α-Si3N4, arsenic at an interstitial site, μi = μi(pure element) for every species / r2SCAN with HSE06 band edges (remark: a lower state may be missing; not checked against measurements) / defect formation energy at mid-gap: 5.73 eV / ground-state defect charge for EF − EV = Eg/2: 0.00 e